Ca(N3)2 (calcium azide) in Fddd, (0 0 1) facet, terminated by a half-occupied layer of N over Ca, from the bulk band edges by DFT (r2SCAN) => valence band maximum below the vacuum level 7.64 eV
BaTeF6 in Fdd2, (1 0 0) facet, terminated by F over F and Ba, from the bulk band edges by DFT (r2SCAN) => valence band maximum below the vacuum level 7.84 eV
YCu2O4 in I41/a, (2 1 1) facet, terminated by O over YO2, from the bulk band edges by DFT (r2SCAN) => valence band maximum below the vacuum level 5.28 eV
SiO2 (silicon dioxide) in Cc, (0 0 1) facet, terminated by a half-occupied layer of O over Si, O and O, from the bulk band edges by hybrid DFT (HSE06) => valence band maximum below the vacuum level 11.45 eV; vs experiment: SiO2 (amorphous): ionisation energy = 9.4 eV
Sr2Ni(SeO3)3 in P-1, (0 0 1) facet, terminated by O over Se, O, O and O, from the bulk band edges by hybrid DFT (HSE06) => valence band maximum below the vacuum level 7.70 eV
HgP2 in R3m, (0001) surface, ending in Hg over P, from the bulk band edges by r²SCAN+rVV10 => valence band maximum below the vacuum level 5.00 eV
cubic Ca3AsN, (1 1 0) facet, terminated by a half-occupied layer of Ca over CaAsN, from the bulk band edges by DFT (r2SCAN) (remark: The ionisation energy lies outside the usual range, so it may be wrong) => valence band maximum below the vacuum level 1.73 eV
Er2Mn2O7 pyrochlore, (2 1 1) facet, terminated by a half-occupied layer of ErMn over 2 O, from the bulk band edges by hybrid DFT (HSE06) (remark: 4f levels left out) => valence band maximum below the vacuum level 6.78 eV
9R-BaRuO3 in R-3m, (10-14) surface, ending in 2 O over Ba, from the bulk band edges by DFT (r2SCAN) => valence band maximum below the vacuum level 4.18 eV
KBH4 (potassium tetrahydroborate) in P42/nmc, (1 1 0) facet, terminated by 2 H over KB, from the bulk band edges by hybrid DFT (HSE06) => valence band maximum below the vacuum level 7.67 eV
BaYAgSe2S in Cmcm, (1 3 0) facet, terminated by Ag over BaS, from the bulk band edges by hybrid DFT (HSE06) => valence band maximum below the vacuum level 4.74 eV
SnVO4 in Cmmm, (1 1 0) facet, terminated by O over Sn, from the bulk band edges by r²SCAN+U => valence band maximum below the vacuum level 7.55 eV